Calculated properties

According to r2SCAN meta-GGA, the (v_O–Sn_Hf) defect complex in baddeleyite-type hafnia (most stable configuration of each charge state) (remark: the supercell may bias an open shell's anisotropy; not checked against measurements) has a slope of the formation energy with tensile biaxial strain in the (001) plane (charge -1, Fermi level at the valence band top) of -90 meV/% and a slope of the formation energy with tensile strain under uniaxial stress along [100] (charge -1, Fermi level at the valence band top) of -58 meV/%.
At the HSE06 hybrid DFT level, As_O in alpha-aluminum oxide (most stable configuration of each charge state) (remark: the supercell may bias an open shell's anisotropy; not checked against measurements) shows a slope of the formation energy with tensile biaxial strain in the (001) plane (charge 0) of -527 meV/%, a slope of the formation energy with tensile strain under uniaxial stress along [100] (charge 0, minimum over orientations) of -209 meV/% and a slope of the formation energy with tensile strain under uniaxial stress along [100] (charge 0, maximum over orientations) of -173 meV/%.
At the HSE06 hybrid DFT level, the (v_In–Hf_In) defect complex in monoclinic InGaZnO4 (IGZO) (space group P2/m) (cation-ordered supercell, global-minimum configuration found per charge state) (remark: the supercell may bias an open shell's anisotropy; not checked against measurements) shows a slope of the formation energy with tensile biaxial strain in the (001) plane (charge -1, Fermi level at the valence band top) of 26 meV/% and a slope of the formation energy with tensile strain under uniaxial stress along [100] (charge -1, Fermi level at the valence band top) of 22 meV/%.